{"compound": "CaZn2P2", "space_group": "P-3m1, #164", "system": "biaxially strained by +1.5% in the (10-10) plane", "method": "GGA-PBEsol", "remark": "without LO-TO splitting", "highest phonon wavenumber at q = 0 (without LO–TO splitting) [cm-1]": 292}
{"compound": "TaNbO5", "space_group": "Pm, #6", "method": "GW (G0W0@PBE)", "calculated energy band gap [eV]": 3.11}